First-principles data

* 2H-MoSe2 (P63/mmc), Mn on Mo's site: HSE06 d_min(Mn–Se), q = +1 2.47 Å, manganese displacement from the lattice site in the +1 charge state 0.01 Å, d_min(Mn–Se), q = 0 2.46 Å, manganese displacement from the lattice site in the 0 charge state 0.10 Å, d_min(Mn–Se), q = -1 2.46 Å, manganese displacement from the lattice site in the -1 charge state 0.10 Å
* rhombohedral bismuth(III) selenide (R-3m), Mn_i center: r2SCAN+rVV10 d_min(Mn–Se), q = +2 2.69 Å